DFT results

At the DFT (PBEsol) level, monoclinic CN₃Ru₂Ta₂ (C2/m) shows a formation enthalpy of -0.23 eV per atom.